Computed values

Formula; System; Theory; Remark; Result
cubic diamond (carbon); As–Be defect pair (As(C)–Be(C)), charge 0, spin 1/2, about C3v symmetry, nucleus: C with 4 C at 1.53 to 1.56 Å, 3.73 Å from the atom with the most spin, mean of 3 alike; DFT-HSE06; -; "isotropic HFCC for ¹³C 11.6 MHz; ¹³C anisotropic hyperfine parameter b (A∥ = a + 2b) 3.74 MHz; atomic spin population (Voronoi partitioning) 0.027 electrons; s-projected spin magnetization within the atom's PAW sphere 0.002 electrons; p-orbital spin population in the atom's PAW sphere 0.014 electrons"
4H-silicon carbide; B–S defect pair (B(C)–S(C)), 4H polytype, charge 0, spin 1/2, on the hexagonal site of C and the quasi-cubic site of C, about C1 symmetry, nucleus: C with 4 Si at 1.88 to 1.89 Å, 3.56 Å from the atom with the most spin; DFT-HSE06; probably depends on the cell's size; "isotropic HFCC for ¹³C 27.6 MHz; ¹³C anisotropic hyperfine parameter b (A∥ = a + 2b) 0.16 MHz; atomic spin population (Voronoi partitioning) 0.005 electrons; s-projected spin magnetization within the atom's PAW sphere 0.004 electrons"